First-principles data

NiIr2Se4 (Fd-3m) / r2SCAN / imaginary part of the interband dielectric function at 0.5 eV: 78 / imaginary part of the interband dielectric function at 0.75 eV: 22 / imaginary part of the interband dielectric function at 1 eV: 7.1 / imaginary part of the interband dielectric function at 1.25 eV: 6.0 / imaginary part of the interband dielectric function at 1.5 eV: 9.0 / imaginary part of the interband dielectric function at 2 eV: 12
GaFe₇ (I4/mmm, #139) / r2SCAN / imaginary part of the interband dielectric function at 0.5 eV: 85 / imaginary part of the interband dielectric function at 0.75 eV: 61 / imaginary part of the interband dielectric function at 1 eV: 46 / imaginary part of the interband dielectric function at 1.25 eV: 27 / imaginary part of the interband dielectric function at 1.5 eV: 20 / imaginary part of the interband dielectric function at 2 eV: 15
Ti4VIr3 (Pmmm) / r2SCAN / imaginary part of the interband dielectric function at 3 eV: 19 / imaginary part of the interband dielectric function at 5 eV: 14
AuAgLaGe₂ (I4̄m2, #119) / r2SCAN / imaginary part of the interband dielectric function at 0.5 eV: 13 / imaginary part of the interband dielectric function at 0.75 eV: 48 / imaginary part of the interband dielectric function at 1 eV: 35 / imaginary part of the interband dielectric function at 1.25 eV: 22 / imaginary part of the interband dielectric function at 1.5 eV: 17 / imaginary part of the interband dielectric function at 2 eV: 15
Zn₃Pd₅ (Pbam, #55) / r2SCAN / imaginary part of the interband dielectric function at 0.5 eV: 83 / imaginary part of the interband dielectric function at 0.75 eV: 53 / imaginary part of the interband dielectric function at 1 eV: 49 / imaginary part of the interband dielectric function at 1.25 eV: 46 / imaginary part of the interband dielectric function at 1.5 eV: 33 / imaginary part of the interband dielectric function at 2 eV: 18
Nb₂Ge (Pnma, #62) / r2SCAN / imaginary part of the interband dielectric function at 0.5 eV: 72 / imaginary part of the interband dielectric function at 0.75 eV: 48 / imaginary part of the interband dielectric function at 1 eV: 38 / imaginary part of the interband dielectric function at 1.25 eV: 33 / imaginary part of the interband dielectric function at 1.5 eV: 29 / imaginary part of the interband dielectric function at 2 eV: 25
TbB4 (P4/mbm) / r2SCAN / imaginary part of the interband dielectric function at 3 eV: 7.9 / imaginary part of the interband dielectric function at 5 eV: 8.6
Sn₆InMg (P4/mmm, #123) / r2SCAN / imaginary part of the interband dielectric function at 0.5 eV: 211 / imaginary part of the interband dielectric function at 0.75 eV: 124 / imaginary part of the interband dielectric function at 1 eV: 78 / imaginary part of the interband dielectric function at 1.25 eV: 48 / imaginary part of the interband dielectric function at 1.5 eV: 43 / imaginary part of the interband dielectric function at 2 eV: 24